Computed values

[r2SCAN+rVV10 on rev-vdW-DF2 geometries] hydroxylated wurtzite ZnO(0001), with 5.6 bridging OH per nm², ordered monolayer of the aminosilane C14H16F17NSi (O-H* + R-SiMe2(NMe2) → O-SiMe2R* + HNMe2, R = 1H,1H,2H,2H-perfluorodecyl), 2.22 molecules/nm², 2 per cell (remark: not checked against measurements; the polar slab has an unscreened field): monolayer formation energy per molecule from the uncoated substrate and the vapor (negative values favorable) = -1.68 eV
[optB88-vdW on rev-vdW-DF2 geometries] bare (10-10)-oriented AlN surface, ordered monolayer of the sulfonic acid C6H6O3S (R-SO3H → RSO3* + H*, R = phenyl, H* on a surface anion), 4.32 molecules/nm², 2 per cell (remark: not checked against measurements): monolayer formation energy per molecule from the uncoated substrate and the vapor (negative values favorable) = -4.90 eV
[r2SCAN+rVV10 on rev-vdW-DF2 geometries] bare monoclinic WO3(001), ordered monolayer of the phosphonic acid C11H26NO3P (R-PO(OH)2 → RPO3H* + H*, R = 11-aminoundecyl, H* on a surface anion), 1.84 molecules per nm², 1 per cell (remark: not checked against measurements; protons moved, so the layer isn't quite the equation's product): monolayer formation energy per molecule from the uncoated substrate and the vapor (negative values favorable) = -2.96 eV
[r2SCAN+rVV10 on rev-vdW-DF2 geometries] bare Ni(111), ordered monolayer of the phosphonic acid C10H6F17O3P (R-PO(OH)2 → RPO3H* + ½ H2, R = 1H,1H,2H,2H-perfluorodecyl), 3.21 molecules per nm², 1 per cell (remark: not checked against measurements): monolayer formation energy per molecule from the uncoated substrate and the vapor (negative values favorable) = -2.69 eV, work function of the bare surface = 5.02 eV
[r2SCAN+rVV10 on rev-vdW-DF2 geometries] uncoated rutile-phase TiO2(110), ordered monolayer of the thiol C10H5F17S (R-SH → RS* + H*, R = 1H,1H,2H,2H-perfluorodecyl, H* on a surface anion), 2.09 molecules/nm², 2 per cell (remark: not checked against measurements; sensitive to the slab's thickness): monolayer formation energy per molecule from the uncoated substrate and the vapor (negative values favorable) = -1.89 eV
[optB88-vdW on rev-vdW-DF2 geometries] clean Rh(111), ordered monolayer of the thiol C7H8S (R-SH → RS* + ½ H2, R = benzyl), 4.02 molecules/nm², 2 per cell (remark: not checked against measurements): monolayer formation energy per molecule from the uncoated substrate and the vapor (negative values favorable) = -2.48 eV
[rev-vdW-DF2] clean Ru(0001), ordered monolayer of the carboxylic acid C12H25NO2 (R-COOH → RCOO* + ½ H2, R = 11-aminoundecyl), 3.97 molecules/nm², 1 per cell (remark: not checked against measurements): monolayer formation energy per molecule from the uncoated substrate and the vapor (negative values favorable) = -2.26 eV, grafting energy per unit area from the vapour onto the ungrafted surface (negative = favourable) = -9.0 eV/nm², work function of the bare surface = 5.34 eV
[r2SCAN+rVV10 on rev-vdW-DF2 geometries] bare θ-TaN(0001), ending in Ta, ordered monolayer of the thiol C6H6S (R-SH → RS* + ½ H2, R = phenyl), 3.36 molecules per nm², 1 per cell (remark: not checked against measurements; the uncoated surface has a lower, rebuilt form; a ring has leant over, and binds through its carbons): monolayer formation energy per molecule from the uncoated substrate and the vapor (negative values favorable) = -4.29 eV
[r2SCAN+rVV10 on rev-vdW-DF2 geometries] bare (10-10)-oriented GaN surface, ordered monolayer of the phosphonic acid C12H27O3P (R-PO(OH)2 → RPO3H* + H*, R = dodecyl, H* on a surface anion), 2.43 molecules/nm², 2 per cell (remark: not checked against measurements; protons moved, so the layer isn't quite the equation's product): monolayer formation energy per molecule from the uncoated substrate and the vapor (negative values favorable) = -6.34 eV
[BEEF-vdW on rev-vdW-DF2 geometries] clean Nb(110), ordered monolayer of the carboxylic acid C11H5F17O2 (R-COOH → RCOO* + ½ H2, R = 1H,1H,2H,2H-perfluorodecyl), 3.72 molecules/nm², 2 per cell (remark: not checked against measurements; a carboxylate has bent over, and binds through its carbon too): monolayer formation energy per molecule from the uncoated substrate and the vapor (negative values favorable) = -3.57 eV
[BEEF-vdW on rev-vdW-DF2 geometries] adsorbate-free β-phase Ga2O3(010), ordered monolayer of the alcohol C18H38O (R-OH → RO* + H*, R = octadecyl, H* on a surface anion), 1.46 molecules/nm², 1 per cell (remark: not checked against measurements; the uncoated surface has a lower, rebuilt form; includes a rearrangement of the surface): monolayer formation energy per molecule from the uncoated substrate and the vapor (negative values favorable) = -3.58 eV
[optB88-vdW on rev-vdW-DF2 geometries] bare TiC(100), ordered monolayer of the phosphonic acid C6H7O3P (R-PO(OH)2 → RPO3H* + ½ H2, R = phenyl), 3.57 molecules per nm², 1 per cell (remark: not checked against measurements): monolayer formation energy per molecule from the uncoated substrate and the vapor (negative values favorable) = -2.44 eV
[r2SCAN+rVV10 on rev-vdW-DF2 geometries] clean Pt(111), ordered monolayer of the amine C10H6F17N (R-NH2 → RNH2*, R = 1H,1H,2H,2H-perfluorodecyl), 3.75 molecules/nm², 1 per cell (remark: not checked against measurements): monolayer formation energy per molecule from the uncoated substrate and the vapor (negative values favorable) = -2.13 eV, work function of the bare surface = 5.83 eV
[BEEF-vdW on rev-vdW-DF2 geometries] bare tetragonal SrTiO3(001), SrO-ended, ordered monolayer of the thiol C6H6S (R-SH → RS* + H*, R = phenyl, H* on a surface anion), 3.3 molecules per nm², 1 per cell (remark: not checked against measurements): monolayer formation energy per molecule from the uncoated substrate and the vapor (negative values favorable) = -1.49 eV
[BEEF-vdW on rev-vdW-DF2 geometries] OH-terminated 4H-SiC(0001), one OH per outermost Si atom, ordered monolayer of the aminosilane C8H21NSi (O-H* + R-SiMe2(NMe2) → O-SiMe2R* + HNMe2, R = butyl), 2.04 molecules/nm², 1 per cell (remark: not checked against measurements; on the hexagonally stacked one of this polytype's two terraces): monolayer formation energy per molecule from the uncoated substrate and the vapor (negative values favorable) = -0.37 eV
[optB88-vdW on rev-vdW-DF2 geometries] bare monoclinic HfO2(001), ordered monolayer of the carboxylic acid C12H22O2 (R-COOH → RCOO* + H*, R = undec-10-enyl, H* on a surface anion), 3.79 molecules per nm², 1 per cell (remark: not checked against measurements; the surface may rebuild to a lower form; includes a rearrangement of the surface): monolayer formation energy per molecule from the uncoated substrate and the vapor (negative values favorable) = -3.64 eV